Calculated properties

single adatom of Ru on Cu(111) with one quarter of its top-layer sites taken by Zr by RPBE (remark: the same calculation in r2SCAN+rVV10 missed its lab check on metal adatoms; the adatom is metastable, as it's lower once it enters or rearranges the surface; the added element's arrangement is assumed) => atomic adsorption energy with respect to the isolated atom (negative means binding) -4.672 eV
lone iridium adatom on Ir(111) by GGA-PBEsol (remark: the same calculation in r2SCAN+rVV10 missed its lab check on metal adatoms) => atomic adsorption energy with respect to the isolated atom (negative means binding) -6.134 eV
single adatom of W on Ru(0001) with one quarter of its top-layer sites taken by Ta by RPBE (remark: the same calculation in r2SCAN+rVV10 missed its lab check on metal adatoms; the added element's arrangement is assumed) => atomic adsorption energy with respect to the isolated atom (negative means binding) -6.773 eV
isolated Cu atom adsorbed on Mo(110) covered by two pseudomorphic Ta overlayers by r²SCAN+rVV10 (remark: this method missed its lab check on metal adatoms; the added element's arrangement is assumed) => atomic adsorption energy with respect to the isolated atom (negative means binding) -4.114 eV
single Rh adatom on clean TiC(100) by RPBE (remark: the same calculation in r2SCAN+rVV10 missed its lab check on metal adatoms) => atomic adsorption energy with respect to the isolated atom (negative means binding) -3.634 eV
single adatom of Mo on W(110) with one quarter of its top-layer sites taken by Cu by r²SCAN+rVV10 (remark: this method missed its lab check on metal adatoms; the added element's arrangement is assumed) => atomic adsorption energy with respect to the isolated atom (negative means binding) -5.142 eV
isolated Co adatom on one Nb layer pseudomorphic with Ta(110) by r²SCAN+rVV10 (remark: this method missed its lab check on metal adatoms; functionals disagree on its spin; the added element's arrangement is assumed) => atomic adsorption energy with respect to the isolated atom (negative means binding) -4.094 eV
a single Rh adatom on Rh(111) with Al in a quarter of its top layer by r²SCAN+rVV10 (remark: this method missed its lab check on metal adatoms; the program warned about an electronic state; the slab's magnetism may be an artefact; the added element's arrangement is assumed) => atomic adsorption energy with respect to the isolated atom (negative means binding) -4.426 eV
a single Mo adatom on monolayer WSe2 by HSE06+D3(BJ)//r²SCAN+rVV10 (remark: the same calculation in r2SCAN+rVV10 missed its lab check on metal adatoms) => atomic adsorption energy with respect to the isolated atom (negative means binding) -1.010 eV
single Au atom adsorbed on the pristine β-Si₃N₄(0001) surface by HSE06+D3(BJ)//r²SCAN+rVV10 (remark: the same calculation in r2SCAN+rVV10 missed its lab check on metal adatoms; the surface is metastable, as it has a lower form) => atomic adsorption energy with respect to the isolated atom (negative means binding) -2.504 eV
a single Ru adatom on Co(0001) with a quarter monolayer of O by RPBE (remark: the same calculation in r2SCAN+rVV10 missed its lab check on metal adatoms; functionals disagree on its spin; the added element's arrangement is assumed) => atomic adsorption energy with respect to the isolated atom (negative means binding) -3.776 eV
a single Cr adatom on Si(111), with one H on each top Si atom by r²SCAN+rVV10 (remark: this method missed its lab check on metal adatoms; may depend on the cell and k-mesh) => atomic adsorption energy with respect to the isolated atom (negative means binding) -0.991 eV
single Al adatom on clean TiN(100) by RPBE (remark: the same calculation in r2SCAN+rVV10 missed its lab check on metal adatoms; the program warned about an electronic state) => atomic adsorption energy with respect to the isolated atom (negative means binding) -2.097 eV
lone molybdenum adatom on monolayer WS₂ by GGA-PBEsol (remark: the same calculation in r2SCAN+rVV10 missed its lab check on metal adatoms; functionals disagree on its spin) => atomic adsorption energy with respect to the isolated atom (negative means binding) -1.509 eV
lone silicon adatom on the graphene surface by GGA-PBEsol (remark: not checked against measurements) => atomic adsorption energy with respect to the isolated atom (negative means binding) -0.829 eV